Task: estimate the r2SCAN+rVV10 result for Na2Zr(OH)6 (P-3).
Answer: static dielectric constant κ 7.2

Q: What does r2SCAN, for the best-conducting or the mean polarisation give for Pr2Cu5Al5 (Pmmm) (remark: above a zero of ε1 at 2.19 eV that is too damped to count)?
A: The lowest plasmon excitation energy (polarization-averaged or polarized along the best-conducting direction) is 14.27 eV.

Q: What does r2SCAN+rVV10 give for CdZn2Se3 (Imm2)?
A: The cell volume per atom is 24.2 A^3/atom.

Task: estimate the Boltzmann equation in the hybrid HSE06, with Li's mass set to 107.9 result for layered perovskite LiLaTiO4 (temperature: 300, mass of: Li, mass: 107.9).
Answer: average lattice thermal conductivity at 300 K from the Boltzmann transport equation (HSE06, mass of one element changed) 3.97 W/(m·K), lattice thermal conductivity along the most conductive direction at 300 K from the Boltzmann transport equation (HSE06, atomic mass of one element changed) 4.65 W/(m·K), smallest principal value of the HSE06 BTE lattice thermal conductivity tensor at 300 K with the mass of one element artificially altered 2.60 W/(m·K), lattice thermal conductivity anisotropy ratio κ_max/κ_min at 300 K (BTE, HSE06, one element's mass changed) 1.79, mean lattice thermal conductivity κl at 300 K from HSE06 Boltzmann transport, with all elements monoisotopic and one assigned a different mass 4.03 W/(m·K) and mean relative phonon linewidth at 300 K (BTE, HSE06, one element's mass changed) 3.77 %